Simulation summary

- Ni₂IrPt intermetallic (P4/mmm), (103) slab: r2SCAN surface energy σ 2.25 J m-2
- K₂PbSnIBrCl₄ (P1̄), (100) slab: r2SCAN+rVV10 surface energy σ 0.22 J m-2
- NaMgSF (Pnma), (010) slab: r2SCAN surface energy σ 0.40 J m-2
- LiBaMgAlSiN₄ (P4₂), (100) slab: r2SCAN+rVV10 (remark: perhaps lowered by a distortion) surface energy σ 1.51 J m-2
- lutetium iron boride (LuFeB₂) (Pnma), (201) slab: r2SCAN surface energy σ 2.33 J m-2
- CaSi2S5 (Cmce), (010) surface: r2SCAN surface energy σ 0.19 J m-2
- Ba3HfSn2O9 (P4/mmm), (001) surface: r2SCAN surface energy σ 1.21 J m-2
- In3GaSe3 (Pnnm), (100) surface: r2SCAN surface energy σ 0.20 J m-2
- Y₃ThCu₈ intermetallic (Pmm2), (010) slab: r2SCAN surface energy σ 1.35 J m-2
- praseodymium samarium germanide (Pr₃Sm₂Ge₃) (P6₃/mcm), (112̄2) slab: r2SCAN surface energy σ 0.99 J m-2
- Cu₂GeTe₃ (Cc), (110) slab: r2SCAN+rVV10 surface energy σ 0.53 J m-2
- Ba4AgCu3S4F4 (P4/nmm), (108) surface: r2SCAN surface energy σ 0.46 J m-2